First-principles data

Q: What does DFT (PBEsol) give for orthorhombic B$_{3}$P$_{2}$As in Cmc2$_{1}$, orthorhombic?
A: The E$_{f}$ is -0.28 eV atom⁻¹.

Q: What does PET-OMat-S (machine-learned potential) give for MnFePtNi in Pmmm (+1.2% biaxial strain in the (001) plane)?
A: The V/N is 12.0 Å3/atom.

Task: estimate the HSE03 result for trigonal ordered CuIn$_{0.5}$Al$_{0.5}$O$_{2}$ in P-3m1, trigonal (+3.6% uniaxial strain along [1-100]).
Answer: calculated min. direct gap 2.866 eV

Task: estimate the DFT (PBE) result for tetragonal CuO (cupric oxide) in P4$_{2}$/mmc, tetragonal (+3% biaxial strain in the (001) plane).
Answer: mean density of states in a window of roughly ±0.2 eV centred on E$_{F}$ 0.549 states/eV per atom, average v$_{F}$ 3.039 10⁵ m/s, ΔE vs. the undeformed cell 9.947 meV/atom and mean biaxial stress (tension positive) 5.397 GPa

Q: What does r2SCAN meta-GGA give for K2TiF6 in P-3m1?
A: The theoretical density is 3.077 g cm⁻³, the average nearest-neighbour interatomic distance is 2.076 Å, the a-axis lattice constant is 5.701 Å, the unit cell dimension c is 4.604 Å and the avg. NN distance at the Ti site (6 neighbors) is 1.873 Å.
Experiment gives it a density of 3.012 g/cm³ (relative density) and a = 5.71, c = 4.65 Å (trigonal).

Q: What does PBE+D3(BJ) give for hexagonal TlGaSeTe in P-6m2, hexagonal (-3% biaxial strain in the (0001) plane)?
A: The strain perpendicular to the (0001) plane is 2.322 %.

Task: estimate the HSE06 hybrid DFT result for ScGaN2 in P3m1.
Answer: calculated E$_{gap}$ 3.29 eV

Q: What does DFT (PBEsol) give for orthorhombic Ru$_{3}$Ir in Pmm2, orthorhombic (+1.5% biaxial strain in the (010) plane)?
A: The V/N is 13.8 Å3/atom.